SCAN+rVV10 run on MnNiSe2 (P-4m2) (remark: doubtful: it relaxed to a cell whose proportions differ from the given one's by over 8%) finished: ΔHf = -0.47 eV atom⁻¹
DFT-LDA run on As₄Se₃ (R3̄m) (remark: doubtful: it relaxed to a cell whose proportions differ from the given one's by over 8%) finished: ΔHf = -0.09 eV atom⁻¹